crystal & symmetry & case & theory & (001) out-of-plane strain [%] \\
\hline
GdIr2KSe6 & P4/mmm, #123 & (001) biaxial strain, ε = -1.2% & PBE & 1.181 \\